Crystal	System	Theory	Mean internuclear distance r of the bonds taking part in the stretch [Å]
α-cristobalite SiO2(101) with 4.9 single silanols per nm²	band of the C-H stretch of CH bonded to two C and Hf (10 modes per cell) at the reacting site before the step O-Hf(C5H5)2Cl* + H2O → O-Hf(C5H5)2(OH)* + HCl (earlier: HfCp2Cl2 binds at O-H and loses Cl as HCl), 1.6 nm² cell	rev-vdW-DF2	1.089